First-principles data

crystal  space group  system  method  percentage ratio of third-order to harmonic forces under classical thermal sampling  percent 4-phonon contribution to τ⁻¹ of heat-carrying phonons  tunnelling contribution as a percentage of thermal conductivity
LiInP2O7  P21, monoclinic  T/K = 600  r2SCAN  19  37  35